Computed values

| Compound | Symmetry | System | Method | Result |
|---|---|---|---|---|
| alpha-SnS | Pnma | -2% uniaxial strain along [001] | PET-OMat-S (machine-learned potential) | E_strained − E_unstrained 0.524 meV/atom; σ (uniaxial, tension positive) -0.267 GPa |
| Sr3Sc2O6 | I4/mmm | (001)-plane biaxial strain: -1.2% | DFT-r2SCAN | E_strained − E_unstrained 3.339 meV/atom; mean in-plane normal stress in the tension-positive convention -3.014 GPa |